Computed values

Cu2ZnSiSeS3 [Cm, No. 8]
functional: r²SCAN
root-mean-square displacement of Cu along one axis at 0 K: 0.052 Å
root-mean-square displacement of Zn along one axis at 0 K: 0.048 Å
root-mean-square displacement of Si along one axis at 0 K: 0.047 Å
root-mean-square displacement of Se along one axis at 0 K: 0.041 Å
root-mean-square displacement of S along one axis at 0 K: 0.049 Å

PtO2(O2) [C2/m, No. 12]
functional: r2SCAN+rVV10
root-mean-square displacement of Pt along one axis at 0 K: 0.027 Å
root-mean-square displacement of O along one axis at 0 K: 0.082 Å